Computed values

crystal, space group, case, method, remark, result
β-phase Si₃N₄ (0001) surface with areal densities of 6.0 NH₂/nm² and 6.0 NH/nm², -, "band of the symmetric N-H stretch of hydrogen-bonded NH2 bonded to Si (one mode per cell) at the reacting site after the step Ru(chd)(CO)3 → Ru(chd)(CO)2* + CO (chd = 1,3-cyclohexadiene), 1.5 nm² cell", r2SCAN+rVV10, such values missed their lab check in r2SCAN+rVV10; the product may have lower forms, harm. freq. 3538 cm^-1; harmonic band position after H → D exchange 2557 cm^-1
α-cristobalite SiO₂(101) surface with 4.9 single silanol groups per nm², -, "band of the Hf-O stretch of OH bonded to two Hf (mixed with the skeletal bend at Hf bonded to three Cl and two O; one mode per cell) at the reacting site after the step Hf-O-H* + HfCl4 → Hf-O-HfCl3* + HCl (earlier: HfCl4 binds at O-H and loses Cl as HCl, then H2O replaces the grafted group's Cl with OH, releasing HCl (three times)), 1.6 nm² cell", rev-vdW-DF2, such values missed their lab check in r2SCAN+rVV10; the product may have lower forms, harm. freq. 515 cm^-1
"hydroxylated m-HfO₂(1̄11) surface (OH coverage: 2.3 nm⁻² terminal, 2.3 nm⁻² bridging)", -, "band of the Hf-O stretch of O bonded to Hf and Si (the higher in wavenumber of 2 such; one mode per cell) at the reacting site after the step O-H* + SiH3(NSi2H6) → O-SiH3* + disilazane, 1.3 nm² cell", DFT (PBEsol), such values missed their lab check in r2SCAN+rVV10; the product may have lower forms, harm. freq. 592 cm^-1
bare Cu(111), -, "band of the rock of CH3 bonded to N (the 3rd highest in wavenumber of 3 such; one mode per cell) at the reacting site after the step SiMe3(NMe2) → SiMe3* + NMe2*, 0.9 nm² cell", DFT (PBEsol), such values missed their lab check in r2SCAN+rVV10; the product may have lower forms, harm. freq. 1039 cm^-1
"Ir(111), with a quarter layer of O in fcc hollows (2×2)", -, "gain peak (mostly the antisymmetric C-H stretch of CH3 bonded to Pt; the higher in wavenumber of 2 such) in the infrared difference spectrum (after less before, reacting groups only, field normal to the surface, 20 cm-1 line width) of the step Pt(MeCp)Me3 → C9H15Pt* + H* (Pt(MeCp)Me3 dissociates at a C-H bond of the ring's methyl), 1.0 nm² cell", r2SCAN+rVV10, such values missed their lab check in r2SCAN+rVV10; the product may have lower forms, harm. freq. 3114 cm^-1
hydroxylated (111) facet of bixbyite-structured Y₂O₃ with 3.1 bridged OH groups/nm², -, "band of the O-H stretch of OH bonded to three Y (one mode per cell) at the reacting site before the step O-H* + SiMe3(NMe2) → O-SiMe3* + HNMe2, 1.9 nm² cell", r2SCAN+rVV10, such values missed their lab check in r2SCAN+rVV10, harm. freq. 3807 cm^-1; anharmonic vibrational frequency in the Morse approximation 3619 cm^-1; harmonic band position after H → D exchange 2771 cm^-1
zinc-blende InP, F-43m, "C on P's site next to Se on P's site, charge 0, Cs symmetry, local vibrational mode: the 2nd highest of 3", RPBE at r2SCAN's lattice, -, "harmonic mode frequency ω (64-site supercell, Brillouin zone sampled at one point) 532 cm^-1"
Ge(100)-(2×1) with the dangling bond of each dimer atom saturated by H, -, "band of the C-H stretch of CH2 bonded to C and N (the lower in wavenumber of 2 such; one mode per cell) at the reacting site after the step Ge-H* + Hf(NEtMe)4 → Ge-NEtMe* + HfH(NEtMe)3, 1.3 nm² cell", r2SCAN+rVV10, the product may have lower forms, harm. freq. 2886 cm^-1; anharmonic vibrational frequency in the Morse approximation 2751 cm^-1; harmonic band position after H → D exchange 2106 cm^-1
zinc-blende boron monoarsenide, -, "C_As–Hᵢ complex, charge 0, C3v symmetry, local vibrational mode: the 3rd highest of 9, shared by the defect's H and C, 2-fold degenerate", r2SCAN meta-GGA, -, "harm. freq. 791 cm^-1; harmonic mode frequency ω (64-site supercell, Brillouin zone sampled at one point) 807 cm^-1; harmonic vibrational wavenumber after ¹²C → ¹³C isotopic substitution of the defect's C 781 cm^-1"
OH-terminated amorphous InGaZnO₄ (6.9 OH nm⁻²), -, "band of the Hf-O stretch of O bonded to Ga and Hf (mixed with the Ga-O stretch of O bonded to Ga and Hf; one mode per cell) at the reacting site after the step O-H* + HfCl4 → O-HfCl3* + HCl, 1.2 nm² cell", DFT (PBEsol), "such values missed their lab check in r2SCAN+rVV10; one small patch, and a learned potential made the glass; the product may have lower forms", harm. freq. 817 cm^-1
otherwise H-covered Si(110), -, "band of the bend of SiH bonded to three Si (8 modes per cell) at the reacting site after the step BCl3(g) → BCl2* + Cl* (at two bonded surface atoms (bare Si and bare Si)), 1.3 nm² cell", r2SCAN+rVV10, the product may have lower forms, intensity-weighted mean harmonic frequency 633 cm^-1; harmonic band position after H → D exchange 470 cm^-1
"fluorinated rutile SnO2(110), with 4.7 terminal F and 4.7 bridging F per nm²", -, "band of the symmetric Sn-F stretch of F bonded to two Sn (6 modes per cell), 1.3 nm² cell", DFT (PBEsol), such values missed their lab check in r2SCAN+rVV10, intensity-weighted mean harmonic frequency 450 cm^-1